Calculated properties

crystal, system, theory, remark, result
low quartz (SiO2), "Li_i-C_Si associate, charge 0, C1 symmetry, local vibrational mode: the highest of 3, mainly a stretch of O-C", RPBE at r²SCAN's lattice, "its lab check passed, but had no case like this", harmonic wavenumber ν̃ 1302 cm⁻¹
slab of Si(001) with an otherwise unterminated 2×1 surface, "band of the Si-H stretch of SiH bonded to three Si (one mode per cell) at the reacting site before the step H* + H* → H2(g) (at neighbouring atoms of two dimers in one row (Si-H and Ge-H)), simulation cell of 2.4 nm²", r²SCAN+rVV10, -, "band position (harmonic approximation) 2164 cm⁻¹; anharmonic wavenumber estimated from a Morse potential 2084 cm⁻¹; harmonic freq. (deuterated, H → D) 1557 cm⁻¹"
(0001)-oriented β-Si3N4 with 6.0 NH2 and 6.0 NH surface species per nm², "band of the Si-N stretch of NH2 bonded to Si (mixed with the motion of the slab's own bonds; 2 modes per cell) at the reacting site before the step N-H* + Hf(MeCp)2Me(OMe) → N-Hf(MeCp)2(OMe)* + CH4, simulation cell of 1.5 nm²", rev-vdW-DF2, such values missed their lab check in r2SCAN+rVV10, harmonic vibrational frequency (intensity-weighted average) 811 cm⁻¹
Ge(110) slab with H atoms on the remaining surface sites, "band of the Ge-Si stretch of SiH2 bonded to C and Ge (one mode per cell) at the reacting site after the step SiH3CH3(g) → SiH2CH3* + H* (at two bonded surface atoms (bare Ge and bare Ge)), simulation cell of 1.4 nm²", DFT (PBEsol), the product may have lower forms, band position (harmonic approximation) 329 cm⁻¹